{"formula": "aqueous SiH(OH)-SiH2 in the ring SiH(OH)(SiH2)4", "case": "starting structure, before any attack on the bond at the dash", "xc": "B3LYP-D4/C-PCM", "Si-Si bond distance (bond to the leaving group) [angstrom]": 2.358}
{"formula": "InGaZnO4 with an amorphous structure", "case": "Zn atom (bonded to 5 O; to 4 O without the defect; 3.82 Å from the defect) at interstitial H (charge -1; as H on metal; nearest metals Zn at 1.8 Å, In at 1.8 Å, In at 2.6 Å, In at 3.2 Å and Ga at 3.3 Å)", "xc": "HSE06 on r²SCAN geometries", "remark": "such values missed their lab check; a learned potential made the glass; usually not the lowest form at this charge; includes a lasting rearrangement of the glass", "⁶⁷Zn quadrupole coupling C_Q (eQV_zz/h) [MHz]": -23.8}
{"formula": "acetylacetone (enol) adsorbed on Ge(100)-(2×1), with one OH and one H on each dimer, and every OH on the same side of the row", "case": "coverage 0.78 per nm², intact", "xc": "r²SCAN+rVV10", "length of the shortest O-H···O H-bond, measured from the surface H atom to the acceptor [angstrom]": 1.82, "maximum change in O–H bond length upon adsorption [angstrom]": -0.020, "maximum change in C–O bond length upon adsorption [angstrom]": 0.010}
{"formula": "a 6-atom Au cluster on bare α-Al2O3(0001)", "case": "lowest form found, unreacted with the surface", "xc": "rev-vdW-DF2", "remark": "the same calculation in r2SCAN+rVV10 missed its lab check; the flat form isn't level", "E_b = [n E_adatom/slab − E_cluster/slab − (n − 1) E_slab]/n [eV]": 1.43, "detachment energy of one atom to an isolated adatom [eV]": 2.24, "excess energy per atom relative to the bulk metal [eV]": 0.92, "per-atom atomisation energy of the adsorbed cluster into gas-phase atoms, leaving the clean slab [eV]": 2.45, "energy to split into supported clusters of 4 and 2 atoms [eV]": 1.40, "energy to split into supported clusters of 3 and 3 atoms [eV]": 1.97}
{"formula": "In2O3 with an amorphous structure", "case": "In atom (bonded to 5 O; 2.70 Å from the defect) at an O vacancy holding two H (charge +2; as one H on metal and a hydroxyl; the missing O was bonded to 4 In; nearest metals In at 2.1 Å, In at 2.5 Å, In at 2.8 Å, In at 2.9 Å and In at 3.5 Å)", "xc": "DFT (r2SCAN)", "remark": "such values missed their lab check, which had only other elements; a learned potential made the glass", "QCC C_Q for In-115 [MHz]": -234, "EFG tensor asymmetry": 0.61}
{"formula": "bare ruthenium(0001)", "case": "reaction [C6H5N]H* + Ta(NMe2)5 → [C6H5N]Ta(NMe2)4* + HNMe2 (Ta(NMe2)5 = pentakis(dimethylamido)tantalum) at a full inhibitor layer of aniline (bound by aniline → C6H6N* + ½ H2; 1.9 per nm²), less one molecule per cell,, 1.57 nm² periodic slab model", "xc": "r²SCAN+rVV10", "Bader charge on the reacting H atom in the transition state [e]": 0.46, "Bader charge on the reacting Ta atom in the transition state [e]": 2.69}
{"formula": "gas-phase dissociative ionization e⁻ + LaCl2(OMe) → LaCl2 + OCH3⁺ (rearranged) + 2 e⁻", "xc": "r²SCAN-D4//ωB97X-D3(BJ)", "remark": "not checked against measurements", "thermodynamic energy threshold E_thr at 0 K [eV]": 12.18}
{"formula": "Al-substituted m-phase Hf0.75Zr0.25O2 (P21/c) with an Al cation fraction of 12.5% and a compensating O-vacancy fraction of 3.12%", "case": "unstressed, disorder represented by a single Hf21Zr7Al4O62 quasirandom cell", "xc": "r²SCAN+rVV10", "monoclinic angle β [degrees]": 98.7, "volume per cation site [Å3]": 33.97}
{"formula": "the gas-phase dissociative electron attachment e⁻ + SiF2(NMe2) → SiF2⁻ + NMe2", "xc": "B2GP-PLYP-D3(BJ)//ωB97X-D3(BJ)", "remark": "not checked against measurements", "thermodynamic energy threshold E_thr at 0 K [eV]": 1.84}
{"formula": "gaseous c-C4H7F⁺", "case": "doublet, cation of: fluorocyclobutane", "xc": "ωB97X-D3(BJ)", "Hirshfeld atomic charge of F [e]": 0.03, "CH group charge (Hirshfeld) [e]": 0.30, "lowest net Hirshfeld charge on any CH2 fragment [e]": 0.17, "highest q_Hirshfeld among the CH2 groups [e]": 0.30, "F Hirshfeld spin population": 0.10, "CH group Hirshfeld spin population": 0.28}
{"formula": "solid Nb(acac)(OMe)3Cl", "case": "molecular crystal, space group Pbca, 8 formula units per primitive cell", "xc": "rev-vdW-DF2", "⟨Nb–Cl⟩ [angstrom]": 2.478, "⟨Nb–O⟩ [angstrom]": 1.975, "min. intermol. O-H dist. [angstrom]": 2.29, "min. intermol. Cl-H dist. [angstrom]": 2.73, "min. intermol. C-H dist. [angstrom]": 2.70, "min. intermol. Nb-C dist. [angstrom]": 4.32}
{"formula": "parallel-plate capacitor of wurtzite-type Al0.67Sc0.33N(0001) with both Pd(111) plates grounded", "case": "8 cation planes thick, ordered alloy with zigzag chains of the rarer cation, fcc Pd strained to fit the film, abrupt single-domain model, at the interface that the polarization points toward", "xc": "r²SCAN+rVV10", "remark": "not checked against measurements", "interface distance d from the film's terminal cations to the electrode's first atomic layer [angstrom]": 2.28, "first-layer buckling of the electrode [angstrom]": 0.30, "areal Bader charge density of the nearer half of the electrode [e/nm²]": -4.86, "mean Bader charge on the outermost nitrogen atoms of the film [e]": -2.17, "maximum height of the film's N atoms above its outermost cation plane [angstrom]": -0.44}
{"formula": "CuAu-ordered GaAlAs2", "case": "Si_Ga, ordered alloy, chemical potentials referenced to the elemental phases", "xc": "rev-vdW-DF2 with HSE06 band edges", "remark": "not checked against measurements", "midgap formation energy [eV]": 0.87, "q minimizing the formation energy E_f(q) at E_F = E_g/2 above the VBM [e]": 1}
{"formula": "one Zr atom on free-standing monolayer 1H-TaS2 with two S vacancies, one in each face and as close as they can be", "xc": "rev-vdW-DF2", "remark": "the same calculation in r2SCAN+rVV10 missed its lab check", "maximum binding energy over all sites, relative to the free atom (positive = bound) [eV]": 7.28, "transition-state energy relative to the isolated atom, for passage through the sheet [eV]": -4.70, "energy at the most stable site relative to bulk Zr [eV]": -0.93, "E_TS for penetration vs. bulk Zr [eV]": 1.65, "energy at the most stable site relative to an adatom on the pristine sheet [eV]": 0.19, "energy difference between the penetration transition state and an adatom on the pristine sheet, positive if the transition state is higher [eV]": 2.77}
{"formula": "orthorhombic TiRhSi", "sg": "No. 62", "case": "at the r2SCAN equilibrium geometry, lattice constants ordered b < a < c", "xc": "LAK + Boltzmann transport with a constant mean free path", "remark": "the same calculation in r2SCAN missed its lab check; a component's sign depends on the scattering that is assumed", "low-field Hall coefficient R_0 for H ∥ a at T = 295 K [×10⁻¹⁰ m³/C]": -0.950, "ordinary R_H (B ∥ b, B → 0, 295 K) [×10⁻¹⁰ m³/C]": 2.20, "ordinary Hall resistivity per unit field ρ_H/B at 295 K for weak B along c (negative for electron-like conduction) [×10⁻¹⁰ m³/C]": 0.971, "orientationally averaged weak-field ordinary Hall coefficient at 295 K [×10⁻¹⁰ m³/C]": 0.741}
{"formula": "aqueous conversion of C4H5O4⁻ (singlet, protonated at carboxyl O) to C4H5O4⁻ (singlet, closed by a hydrogen bond from an acidic OH to another of its oxygens, protonated at carboxyl O)", "case": "ligand, in any protonation state: succinate", "xc": "ωB97M-V/SMD//B3LYP-D4 with no outer waters", "remark": "not checked against measurements", "change in standard Gibbs free energy at 25 °C [kJ/mol]": -16.4}